DFT results

compound	system	method	remark	⁷¹Ga QCC (C_Q) [MHz]
amorphous InGaZnO$_{4}$ generated with a cooling rate of 3 K/ps	Ga atom (bonded to 4 O at 1.83 to 1.89 Å), defect-free, melt-quenched sample 8	r2SCAN with semicore states	such values missed their lab check; a learned potential made the glass	-21.2